DFT results

1. monoclinic La3AgO6 (#10): SCAN+rVV10 computed band-gap energy 1.40 eV
2. Co3Al (Fm-3m), Cu substituting for Co (next to 4 Al and 4 Co), 1 in 24: hybrid DFT (HSE06) (remark: doubtful: it includes the strain energy of another functional's geometry) energy of substitution 0.22 eV
3. tetragonal MgNiSi (#129), neutral Si_Mg, 48-atom cell, from the pure elements: optB86b-vdW (remark: doubtful: it includes the strain energy of another functional's geometry) E_f 0.94 eV
4. In2AlNP2 (Imm2): r2SCAN+D3(BJ) atomic volume 19.5 Å^3/atom
5. monoclinic CaPS3 (#12): HSE06+D3(BJ) computed smallest direct gap 3.626 eV, median energy of optical excitations 7.386 eV
6. orthorhombic GeO2 (#62), (001) surface, 12.2 Å film: r2SCAN+rVV10 E_vac − E_CBM 6.45 eV
7. Cs4MgAsP (R3m): hybrid DFT (HSE06) formation energy from the elements -0.41 eV atom⁻¹
8. triclinic Sr2Ca3IrPd (#2): SOGGA11 computed band-gap energy 0.00 eV
9. monoclinic Hf3TiS2Se6 (#5): r2SCAN+D3(BJ) formation energy from the elements -1.56 eV atom⁻¹
10. BaSr5Mg4 (P4/mmm), neutral Sr interstitial, 40-atom cell, from the pure elements: DFT (r2SCAN) E_f 1.58 eV
11. orthorhombic Ca2PtO4 (#55): hybrid DFT (HSE06) computed band-gap energy 2.86 eV
12. tetragonal K2TlFeO4 (#82), Ti_Fe, 1 in 4: DFT (r2SCAN) (remark: not the ground state) a-axis lattice constant 5.977 Å, c-axis lattice parameter 7.852 Å, avg. dopant–NN distance (4 neighbors) 1.831 Å, lattice volume change on a per-atom basis 1.779 %
13. orthorhombic GaInAs2 (#26): DFT (r2SCAN) atomic volume 25.5 Å^3/atom
14. orthorhombic Hf2N (#58), (001) surface, 4.8 Å film: DFT (PBEsol) surface energy σ 2.55 J/m^2
15. hexagonal ScNb2B6 (#191), (10-10) surface, 9.3 Å film: DFT-LDA computed band-gap energy 0.00 eV
16. LaAg3Al (I4mm): PET-OMAD-S (machine-learned potential) (remark: doubtful: it relaxed to a cell whose proportions differ from the given one's by over 8%) atomic volume 21.1 Å^3/atom
17. rhombohedral BaAu6Ge (#166), (11-20) surface, 10.2 Å film: r2SCAN+D3(BJ)-ATM DOS within ~0.2 eV of EF 0.275 states/eV per atom
18. NpPt (Cmcm): DFT (PBEsol) atomic volume 21.3 Å^3/atom
19. Ta2MoS5Se (Cm): rVV10 formation energy from the elements -1.02 eV atom⁻¹
20. rhombohedral ScRh4Ga3 (#166): PET-OMat-S (machine-learned potential) c44 55.92 GPa, Poisson's ratio (Hill) 0.333, polycrystalline P-wave velocity 5.156 km s⁻¹, polycrystalline shear wave velocity 2.578 km s⁻¹, Debye temperature ΘD from the average sound velocity 352.6 K
21. orthorhombic SrO2 (#71), (010) surface, 10.9 Å film: hybrid DFT (HSE06) computed band-gap energy 3.14 eV
22. Cs2MgPb (Cmcm), neutral He interstitial, 32-atom cell: PBE0 computed widest band gap in the vicinity of the Fermi level 1.156 eV, computed energy gap between occupied and unoccupied states 1.156 eV
23. trigonal Li3AcP2 (#164): HISS GH 44.52 GPa, isotropic Young's modulus in the Voigt–Reuss–Hill (VRH) scheme 106.5 GPa, c11 122.6 GPa, c12 23.74 GPa, c13 23.06 GPa, c33 140.6 GPa
24. CoAgCu5 (P1), Pd substituting for Cu (next to 1 Ag, 1 Co and 10 Cu), 1 in 20: hybrid DFT (HSE06) DOS within ~0.4 eV of EF 0.242 states/eV per atom, total spin magnetic moment of the cell 0.022 Bohr magnetons, maximum atom-resolved spin moment 2.032 Bohr magnetons
25. ilmenite NiTiO3 (#148), Mo_Ti, 25% Mo: MS1 (remark: not the ground state; doubtful) computed widest band gap in the vicinity of the Fermi level 0.878 eV, computed energy gap between occupied and unoccupied states 0.554 eV
26. tetragonal MnPt4Ni5 (#83), (101) surface, 9.2 Å film: vdW-DF-cx DOS within ~0.2 eV of EF 1.540 states/eV per atom, spin polarization near the Fermi level -39.05 %, maximum atom-resolved spin moment 3.705 Bohr magnetons
27. trigonal MgLaCu2Ga2 (#164), (11-20) surface, 8.5 Å film: MACE-MPA-0 (machine-learned potential) surface energy σ 0.97 J/m^2
28. Ba2Ag4Zn3Ga (P-4m2), neutral Ag vacancy (site 2 of 3), 30-atom cell: r2SCAN+SOC DOS within ~0.4 eV of EF 0.513 states/eV per atom
29. MgHfNiCu (F-43m): DFT (PBEsol) c44 66.63 GPa, Poisson's ratio (Hill) 0.316, polycrystalline P-wave velocity 4.677 km s⁻¹, polycrystalline shear wave velocity 2.426 km s⁻¹, Debye temperature ΘD from the average sound velocity 328.4 K
30. trigonal Ni2Cu4Al9 (#164): BLYP DOS within ~0.4 eV of EF 0.226 states/eV per atom
31. Sn4GeTe5 (C2/m), neutral Li interstitial, 30-atom cell, from the pure elements: MACE-MPA-0 (machine-learned potential) E_f -0.68 eV
32. orthorhombic Au5Ag4In2 (#55), (010) surface, 9.3 Å film: DFT (PBEsol) surface energy σ 0.79 J/m^2